protonolysis reaction MoHCl4(g) + H2(g) → MoH2Cl3(g) + HCl(g)
functional: ωB97X-D3(BJ)
reaction entropy at 298 K and 1 bar: 38.1 J/(mol K)
zero-point contribution to the reaction enthalpy: 2.4 kJ/mol

ligand redistribution MoHCl4(g) + BH3(g) → MoH2Cl3(g) + BH2Cl(g)
functional: ωB97X-D3(BJ)
reaction entropy at 298 K and 1 bar: 28.0 J/(mol K)
zero-point contribution to the reaction enthalpy: -2.3 kJ/mol

the gas-phase ligand exchange VCl4 + AlH3 → VHCl3 + AlH2Cl
functional: ωB97X-D3(BJ)
reaction entropy at 298 K and 1 bar: 42.3 J/(mol K)

formation of PtH(CH2CHCH2)2(SiCl3) from Pt(CH2CHCH2)2 and SiHCl3 by gas-phase oxidative addition
functional: ωB97X-D3(BJ)
reaction entropy at 298 K and 1 bar: -166.7 J/(mol K)
zero-point contribution to the reaction enthalpy: 5.1 kJ/mol

protonolysis reaction MoOCl3F(g) + HF(g) → MoOCl2F2(g) + HCl(g)
functional: ωB97X-D3(BJ)
reaction entropy at 298 K and 1 bar: -4.0 J/(mol K)
zero-point contribution to the reaction enthalpy: -3.9 kJ/mol

abstraction RhH(PF3)4(g) + NH2(g) → Rh(PF3)4(g) + NH3(g)
functional: ωB97X-D3(BJ)
reaction entropy at 298 K and 1 bar: 16.8 J/(mol K)
zero-point contribution to the reaction enthalpy: 17.3 kJ/mol

gas-phase protolysis Cu(hfac)(vtms) + N2H4 → Cu(NH2NH)(vtms) + Hhfac, Hhfac: hexafluoroacetylacetone (enol), hfac: hexafluoroacetylacetonate, vtms: vinyltrimethylsilane, SiC5H12
functional: ωB97X-D3(BJ)
reaction entropy at 298 K and 1 bar: 26.6 J/(mol K)
zero-point contribution to the reaction enthalpy: -1.0 kJ/mol

the gas-phase protolysis Ga(C2H5)2Cl + HCl → Ga(C2H5)Cl2 + C2H6
functional: ωB97X-D3(BJ)
reaction entropy at 298 K and 1 bar: 10.6 J/(mol K)
zero-point contribution to the reaction enthalpy: 11.9 kJ/mol

AlHCl2(g) + AlH3(g) → 2 AlH2Cl(g)
functional: ωB97X-D3(BJ)
reaction entropy at 298 K and 1 bar: 10.4 J/(mol K)
zero-point contribution to the reaction enthalpy: 1.6 kJ/mol

formation of Rh(NH2)2Cl3 from RhCl3 and N2H4 by gas-phase oxidative addition
functional: ωB97X-D3(BJ)
remark: a ground state's spin is unsure
reaction entropy at 298 K and 1 bar: -187.1 J/(mol K)
zero-point contribution to the reaction enthalpy: 2.7 kJ/mol

gas-phase reaction Hf(CH3CH(CH3)O)4 + SiH3NHSiH3 → Hf(CH3CH(CH3)O)3(N(SiH3)2) + CH3CH(CH3)OH, second reactant: a molecular model of an imide bridge; surface modeled: silicon nitride
functional: ωB97X-D3(BJ)
reaction entropy at 298 K and 1 bar: -11.1 J/(mol K)
zero-point contribution to the reaction enthalpy: 2.8 kJ/mol

the gas-phase protolysis RuOF4 + HI → RuOF3I + HF
functional: ωB97X-D3(BJ)
reaction entropy at 298 K and 1 bar: 8.8 J/(mol K)
zero-point contribution to the reaction enthalpy: 5.3 kJ/mol

the gas-phase protolysis Sn(CH3)2(OH)2 + H2O → Sn(CH3)(OH)3 + CH4
functional: ωB97X-D3(BJ)
reaction entropy at 298 K and 1 bar: -15.5 J/(mol K)
zero-point contribution to the reaction enthalpy: 1.5 kJ/mol

protonolysis reaction Sn(CH3)4(g) + HI(g) → Sn(CH3)3I(g) + CH4(g)
functional: ωB97X-D3(BJ)
reaction entropy at 298 K and 1 bar: 0.5 J/(mol K)
zero-point contribution to the reaction enthalpy: 11.7 kJ/mol

the gas-phase reaction MoOCl4 + Si(OH)3(Si(OH)3) → MoO(Si(OH)3)Cl3 + SiCl(OH)3, second reactant: a molecular model of an oxygen vacancy, which is an Si-Si bond; surface modeled: silica
functional: ωB97X-D3(BJ)
remark: a species has a lower, rearranged form
reaction entropy at 298 K and 1 bar: 10.9 J/(mol K)
zero-point contribution to the reaction enthalpy: 1.5 kJ/mol

gas-phase reaction [AlH2Me]2 → 2 AlH2Me
functional: PBE0-D3(BJ)
remark: not checked against measurements
reaction entropy at 298 K and 1 bar: 177 J/(mol K)

gas-phase addition MoO2(acac)2 + Si2H6 → MoO(SiH3O)(SiH3)(acac)2, acac: acetylacetonate
functional: ωB97X-D3(BJ)
remark: a species has a lower, rearranged form
reaction entropy at 298 K and 1 bar: -180.1 J/(mol K)
zero-point contribution to the reaction enthalpy: 11.7 kJ/mol

ligand redistribution Mo(CH3)2Cl2(g) + Al(CH3)3(g) → Mo(CH3)3Cl(g) + Al(CH3)2Cl(g)
functional: ωB97X-D3(BJ)
reaction entropy at 298 K and 1 bar: 2.8 J/(mol K)
zero-point contribution to the reaction enthalpy: -0.2 kJ/mol

the gas-phase ligand exchange PtH(MeCp)(CH3)2 + SiH4 → PtH2(MeCp)(CH3) + SiH3CH3
functional: ωB97X-D3(BJ)
reaction entropy at 298 K and 1 bar: 8.5 J/(mol K)
zero-point contribution to the reaction enthalpy: 3.0 kJ/mol

protonolysis channel of the gas-phase Co(CH2CHCH2)(CO)3 + HN(CH3)2 reaction leading to Co(N(CH3)2)(CO)3 + CH3CHCH2
functional: ωB97X-D3(BJ)
remark: a ground state's spin is unsure
reaction entropy at 298 K and 1 bar: 51.3 J/(mol K)
zero-point contribution to the reaction enthalpy: -14.7 kJ/mol

the gas-phase reaction Si(OCH3)3(CH2CH2CH3) + Si(OH)(OSiH3)3 → Si(OH)(OCH3)2(CH2CH2CH3) + Si(OCH3)(OSiH3)3, second reactant: a molecular model of a lone silanol; surface modeled: silica
functional: ωB97X-D3(BJ)
reaction entropy at 298 K and 1 bar: 7.1 J/(mol K)
zero-point contribution to the reaction enthalpy: -1.3 kJ/mol

ligand redistribution Hf(CH3)3Cl(g) + Al(CH3)3(g) → Hf(CH3)4(g) + Al(CH3)2Cl(g)
functional: ωB97X-D3(BJ)
reaction entropy at 298 K and 1 bar: -3.2 J/(mol K)
zero-point contribution to the reaction enthalpy: -2.3 kJ/mol

gas-phase oxidative addition Cu(hfac) + HCl → CuH(hfac)Cl, hfac: hexafluoroacetylacetonate
functional: ωB97X-D3(BJ)
remark: a species has a lower, rearranged form; a species is a high-lying triplet, not what would really form
reaction entropy at 298 K and 1 bar: -117.3 J/(mol K)
zero-point contribution to the reaction enthalpy: -7.0 kJ/mol

protonolysis reaction NbH2Cl3(g) + H2(g) → NbH3Cl2(g) + HCl(g)
functional: ωB97X-D3(BJ)
reaction entropy at 298 K and 1 bar: 16.6 J/(mol K)
zero-point contribution to the reaction enthalpy: 6.3 kJ/mol

gas-phase ligand exchange ScCp2Cl + AlH3 → ScHCpCl + AlH2Cp
functional: ωB97X-D3(BJ)
reaction entropy at 298 K and 1 bar: 40.7 J/(mol K)
zero-point contribution to the reaction enthalpy: -2.0 kJ/mol

gas-phase insertion pathway from SiH(CH3)3 + SiCl2 to CH3Si(CH3)2SiHCl2
functional: ωB97X-D3(BJ)
reaction entropy at 298 K and 1 bar: -159.2 J/(mol K)
zero-point contribution to the reaction enthalpy: 6.4 kJ/mol

the gas-phase protolysis W(NH2)F5 + NH3 → W(NH2)2F4 + HF
functional: ωB97X-D3(BJ)
reaction entropy at 298 K and 1 bar: -9.7 J/(mol K)
zero-point contribution to the reaction enthalpy: -1.0 kJ/mol

gas-phase ligand exchange Ni(tmeda)Cl2 + SiH3N(CH3)2 → Ni(N(CH3)2)(tmeda)Cl + SiH3Cl, tmeda: tetramethylethylenediamine
functional: ωB97X-D3(BJ)
reaction entropy at 298 K and 1 bar: -14.2 J/(mol K)
zero-point contribution to the reaction enthalpy: -4.5 kJ/mol

protonolysis reaction WF6(g) + CH3SH(g) → W(CH3S)F5(g) + HF(g)
functional: ωB97X-D3(BJ)
reaction entropy at 298 K and 1 bar: 0.3 J/(mol K)
zero-point contribution to the reaction enthalpy: -0.3 kJ/mol

the gas-phase ligand exchange TiH2Br2 + SiH4 → TiH3Br + SiH3Br
functional: ωB97X-D3(BJ)
reaction entropy at 298 K and 1 bar: 10.7 J/(mol K)
zero-point contribution to the reaction enthalpy: -2.8 kJ/mol

gas-phase insertion pathway from RhCl3 + SiHCl to Rh(SiHCl2)Cl2
functional: ωB97X-D3(BJ)
remark: a ground state's spin is unsure
reaction entropy at 298 K and 1 bar: -169.9 J/(mol K)
zero-point contribution to the reaction enthalpy: 12.0 kJ/mol

ligand redistribution MoH3Cl(g) + AlH3(g) → MoH4(g) + AlH2Cl(g)
functional: ωB97X-D3(BJ)
reaction entropy at 298 K and 1 bar: -2.9 J/(mol K)
zero-point contribution to the reaction enthalpy: 1.7 kJ/mol